{"compound": "V12Al3C8", "space_group": "No. 193", "method": "r²SCAN", "⟨ε_2^inter⟩ (800–2500 nm)": 34}
{"compound": "KAc(CN2)2", "space_group": "No. 97", "method": "HSE", "calculated direct band gap [eV]": 4.57, "calculated electronic band gap E_g with SOC included [eV]": 4.49, "calculated direct band gap with SOC [eV]": 4.57}
{"compound": "C14H12O8Zn2", "space_group": "No. 88", "method": "r2SCAN+rVV10", "electron band mass [mₑ]": 4.90}
{"compound": "FeMoF5", "space_group": "No. 15", "method": "r2SCAN+U", "zz component of the Fe electric-field-gradient tensor in its principal axis system [×10²¹ V/m²]": 13.1, "η of the EFG at Fe": 0.22, "zz component of the Mo electric-field-gradient tensor in its principal axis system [×10²¹ V/m²]": 4.02, "η of the EFG at Mo": 0.50, "Mo NQCC (absolute value) [MHz]": 2.14, "Mo NQR frequency ν_NQR (highest line) [MHz]": 0.615}
{"compound": "Sr4Sn5Si2", "space_group": "P2/m", "method": "r²SCAN", "unscreened intraband plasma energy [eV]": 3.06, "minimum principal-axis bare plasma energy ħω_p,min [eV]": 2.71, "ħω of the lowest plasmon [eV]": 12.02, "plasmonic FOM (−Re ε/Im ε) at 633 nm": 0.12, "solar absorptance at zero transmittance [%]": 47, "VLT (10 nm film) [%]": 30}
{"compound": "PbFeNpO6", "space_group": "No. 163", "system": "neptunium-237 Mössbauer spectra", "method": "r²SCAN", "chemical isomer shift of neptunium with respect to NpAl2 [mm/s]": -79}
{"compound": "Y2MgZn2", "space_group": "No. 127", "method": "r²SCAN", "atomic volume [A^3/atom]": 23.3}
{"compound": "SrAcOsO6", "space_group": "P-31c", "method": "r²SCAN", "net magnetic moment μ [μB per atom]": 0.11}